1. a Ga dangling bond (backed by three N) near the interface of SiO2 on the polar faces of GaN, 0.7 Å into the GaN from interface 1, the Ga face, (0001), of GaN against SiO2, total charge 0, reaction: Ga• + NH3 → Ga-NH2 + H: LC-ωPBE (remark: one path at one site in one model; the dangling bond's spin starts on another atom; the released atom ends up bonded, not free; only one step of a longer route, starting from an intermediate; not checked against measurements) energy of the initial state relative to the neutral dangling bond alone and NH3 in the gas -1.38 eV, energy of the transition state relative to the neutral dangling bond alone and NH3 in the gas 0.13 eV, energy of the final state relative to the neutral dangling bond alone and NH3 in the gas -0.25 eV
2. CH3 coadsorbed with a pre-existing N(CH3)2 adlayer (3.7 per nm²) on Si-terminated C54-TiSi2(111), cell cross-section 1.36 nm^2: RPBE//rev-vdW-DF2 (remark: the same calculation in rev-vdW-DF2 missed its lab check on clean surfaces) adsorption energy (negative if bound) -1.37 eV, change in adsorption energy from the clean surface (positive if weaker) 0.35 eV
3. amorphous phase of In-Ga-Zn-O with 2:1:3 cation stoichiometry, In atom (bonded to 6 O; 2.63 Å from the defect) at interstitial H (charge +1; as a hydroxyl; nearest metals In at 2.5 Å, Zn at 2.6 Å, In at 2.6 Å, Zn at 2.7 Å and Zn at 2.8 Å): r2SCAN (remark: not checked against measurements; a learned potential made the glass; without the cell's charged background, about 0.2 eV higher per unit of positive charge; with the core hole its sign may differ) initial-state In 1s binding-energy shift (relative to its element's mean in the defect-free film) -0.11 eV, initial-state In 1s binding-energy shift (relative to the same atom without the defect) 0.27 eV
4. HfZrO4 (space group Pc), interstitial N, net spin 1 μB at charge +4 and 0 μB at charge +3, in a metastable form at charge +3: r2SCAN (remark: one charge is never the lowest (negative U); one charge would lose its carrier to a band; such barriers missed their lab check, and real ones can be far lower) classical capture barrier from the configuration-coordinate curves (electron capture at charge +4) 1.66 eV